First-principles data

double perovskite LiLa2NbO6 by DFT-r2SCAN => formation energy from the elements -3.32 eV/atom
MgCd2Te3 in #9 by vdW-DF-C09 (remark: doubtful: it includes the strain energy of another functional's geometry) => formation energy from the elements -0.47 eV/atom